## TiCu on a SiGe(001) substrate
DFT (r2SCAN) results
interface energy: -0.24 J/m²

## Er5Si3 on Si(111), with segregated Pd
DFT (r2SCAN) results
interface energy: 0.13 J/m²